Computed values

Pd4AgAu3 (space group R-3m)
functional: RPA@r2SCAN
mixing enthalpy with respect to R-3m PdAg and R-3m PdAu: -5.592 meV per atom